{"compound": "Li₃Rh₂PuS₆", "space_group": "C2/m", "method": "r²SCAN", "average Bader volume of Li [Å3]": 3.7, "average Bader volume of Rh [Å3]": 14.1, "average Bader volume of Pu [Å3]": 18.9, "average Bader volume of S [Å3]": 24.5}
{"compound": "CaZn8", "space_group": "I4/mmm", "method": "r²SCAN", "C_abs/V of a small sphere in water (400–700 nm) [μm²/μm³]": 8.4, "C_abs/V of a small sphere in water (700–1350 nm) [μm²/μm³]": 1.7}
{"compound": "LiFe₆Ge₅", "space_group": "R3̄m", "method": "r²SCAN", "ε′(633 nm)": 3.6, "imaginary part of the dielectric function at 633 nm": 23}
{"compound": "K₃NaP₂O₆F₂", "space_group": "P3̄m1", "method": "r²SCAN", "electron eff. mass (ab plane) [m0]": 0.57, "electron effective mass m_e* along the c direction [m0]": 0.47}